First-principles data

Crystal  Symmetry  Functional  Remark  Alloy formation enthalpy from the I4/mmm parent compounds CoAg2Cu2 and CoIn2Cu2 [meV atom⁻¹]
Co2In3AgCu4  Amm2  PBEsol  doubtful: the cell and its end members may not have kept one structure  -14.53